DFT results

Na4PbSi2Te6 (space group C2) / r2SCAN + spin-orbit coupling / valence-band spin splitting: 120 meV / spin-splitting energy ΔE (CB): 200 meV
orthorhombic CsHgLiS₂ (space group Cmme, No. 67) / r2SCAN + spin-orbit coupling / valence-band spin splitting: 0.00 meV / coefficient α of the SOC-induced valence-band spin splitting: 0.00 eV Å / spin-splitting energy ΔE (CB): 0.00 meV / conduction-band spin-splitting coefficient α: 0.00 eV Å
MgCO3 (space group Pnma) / r2SCAN + spin-orbit coupling / valence-band spin splitting: 0.00 meV / coefficient α of the SOC-induced valence-band spin splitting: 0.00 eV Å / spin-splitting energy ΔE (CB): 0.00 meV / conduction-band spin-splitting coefficient α: 0.00 eV Å
orthorhombic Na₄P₄Sr₃ (space group Immm, No. 71) / r2SCAN + spin-orbit coupling / valence-band spin splitting: 0.00 meV / coefficient α of the SOC-induced valence-band spin splitting: 0.00 eV Å / spin-splitting energy ΔE (CB): 0.00 meV / conduction-band spin-splitting coefficient α: 0.00 eV Å
C3H10N10O (space group P-1) / r2SCAN + spin-orbit coupling / valence-band spin splitting: 0.00 meV / coefficient α of the SOC-induced valence-band spin splitting: 0.00 eV Å / spin-splitting energy ΔE (CB): 0.00 meV / conduction-band spin-splitting coefficient α: 0.00 eV Å
monoclinic BeCl₅RbSr (space group C2/c, No. 15) / r2SCAN + spin-orbit coupling / valence-band spin splitting: 0.00 meV / coefficient α of the SOC-induced valence-band spin splitting: 0.00 eV Å / spin-splitting energy ΔE (CB): 0.00 meV / conduction-band spin-splitting coefficient α: 0.00 eV Å
Nb9O21(PO4) (space group I-4) / r2SCAN + spin-orbit coupling / valence-band spin splitting: 3 meV / spin-splitting energy ΔE (CB): 0.00 meV
Na2TlSbCl6 (space group R3) / r2SCAN + spin-orbit coupling / valence-band spin splitting: 0.00 meV / coefficient α of the SOC-induced valence-band spin splitting: 0.07 eV Å / spin-splitting energy ΔE (CB): 150 meV / conduction-band spin-splitting coefficient α: 0.54 eV Å
tetragonal As₂Au₄KRb (space group I-4, No. 82) / r2SCAN + spin-orbit coupling / valence-band spin splitting: 5 meV / coefficient α of the SOC-induced valence-band spin splitting: 0.33 eV Å / spin-splitting energy ΔE (CB): 59 meV
triclinic AlBr₃ClCu (space group P1, No. 1) / r2SCAN + spin-orbit coupling / valence-band spin splitting: 0.00 meV / coefficient α of the SOC-induced valence-band spin splitting: 0.06 eV Å / spin-splitting energy ΔE (CB): 0.00 meV / conduction-band spin-splitting coefficient α: 0.06 eV Å
rhombohedral Cl₆Li₂MgSn (space group R3, No. 146) / r2SCAN + spin-orbit coupling / valence-band spin splitting: 3 meV / spin-splitting energy ΔE (CB): 5 meV / conduction-band spin-splitting coefficient α: 0.17 eV Å
K2PI5 (space group I4mm) / r2SCAN + spin-orbit coupling / valence-band spin splitting: 200 meV / coefficient α of the SOC-induced valence-band spin splitting: 1.1 eV Å / spin-splitting energy ΔE (CB): 8 meV / conduction-band spin-splitting coefficient α: 0.15 eV Å
(H3O)Al(H5O2)F5·2H2O (space group Pc) / r2SCAN + spin-orbit coupling / valence-band spin splitting: 0.00 meV / spin-splitting energy ΔE (CB): 0.00 meV
trigonal CI₂Y₂ (space group P-3m1, No. 164) / r2SCAN + spin-orbit coupling / valence-band spin splitting: 0.00 meV / coefficient α of the SOC-induced valence-band spin splitting: 0.00 eV Å / spin-splitting energy ΔE (CB): 0.00 meV / conduction-band spin-splitting coefficient α: 0.00 eV Å
monoclinic C₉H₉BrO (space group P2₁/c, No. 14) / r2SCAN + spin-orbit coupling / valence-band spin splitting: 0.00 meV / coefficient α of the SOC-induced valence-band spin splitting: 0.00 eV Å / spin-splitting energy ΔE (CB): 0.00 meV / conduction-band spin-splitting coefficient α: 0.00 eV Å
triclinic BO₈P₂RbZn (space group P-1, No. 2) / r2SCAN + spin-orbit coupling / valence-band spin splitting: 0.00 meV / coefficient α of the SOC-induced valence-band spin splitting: 0.00 eV Å / spin-splitting energy ΔE (CB): 0.00 meV / conduction-band spin-splitting coefficient α: 0.00 eV Å
orthorhombic rubidium fluoroborate (space group Cmcm, No. 63) / r2SCAN + spin-orbit coupling / valence-band spin splitting: 0.00 meV / coefficient α of the SOC-induced valence-band spin splitting: 0.00 eV Å / spin-splitting energy ΔE (CB): 0.00 meV / conduction-band spin-splitting coefficient α: 0.00 eV Å
trigonal Po₃RaSr₂ (space group P-3m1, No. 164) / r2SCAN + spin-orbit coupling / valence-band spin splitting: 0.00 meV / coefficient α of the SOC-induced valence-band spin splitting: 0.00 eV Å / spin-splitting energy ΔE (CB): 0.00 meV / conduction-band spin-splitting coefficient α: 0.00 eV Å
C18H14Cl4N2O6 (space group P-1) / r2SCAN + spin-orbit coupling / valence-band spin splitting: 0.00 meV / coefficient α of the SOC-induced valence-band spin splitting: 0.00 eV Å / spin-splitting energy ΔE (CB): 0.00 meV / conduction-band spin-splitting coefficient α: 0.00 eV Å
orthorhombic Co₂Sb₂ScV (space group Pmn2₁, No. 31) / r2SCAN + spin-orbit coupling / valence-band spin splitting: 0.00 meV / coefficient α of the SOC-induced valence-band spin splitting: 0.11 eV Å / spin-splitting energy ΔE (CB): 12 meV / conduction-band spin-splitting coefficient α: 0.19 eV Å
LiCuBr2 (space group I-42d) / r2SCAN + spin-orbit coupling / valence-band spin splitting: 3 meV / coefficient α of the SOC-induced valence-band spin splitting: 0.05 eV Å / spin-splitting energy ΔE (CB): 0.00 meV
triclinic NaClO₂·3H₂O (space group P-1, No. 2) / r2SCAN + spin-orbit coupling / valence-band spin splitting: 0.00 meV / coefficient α of the SOC-induced valence-band spin splitting: 0.00 eV Å / spin-splitting energy ΔE (CB): 0.00 meV / conduction-band spin-splitting coefficient α: 0.00 eV Å
orthorhombic NiPt₂Rb₂S₄ (space group Fmmm, No. 69) / r2SCAN + spin-orbit coupling / valence-band spin splitting: 0.00 meV / coefficient α of the SOC-induced valence-band spin splitting: 0.00 eV Å / spin-splitting energy ΔE (CB): 0.00 meV / conduction-band spin-splitting coefficient α: 0.00 eV Å
C16H30N4O2S2 (space group P-1) / r2SCAN + spin-orbit coupling / valence-band spin splitting: 0.00 meV / coefficient α of the SOC-induced valence-band spin splitting: 0.00 eV Å / spin-splitting energy ΔE (CB): 0.00 meV / conduction-band spin-splitting coefficient α: 0.00 eV Å